Calculated properties

[DFT-r2SCAN] rhombohedral LaFeO3 (R-3c), +1.2% biaxial strain in the (0001) plane: total magnetic moment per atom = 0.99 Bohr magnetons per atom; vs observed: unstrained LaFeO3 (orthorhombic perovskite, Pnma): saturation moment per atom = 0.0088 μB (single crystal, in a saturating field, weak ferromagnetic moment of canted antiferromagnet, bulk)
[vdW-DF3-opt1] SnPb2Cl6 (R-3m): mean atomic volume = 29.3 A^3/atom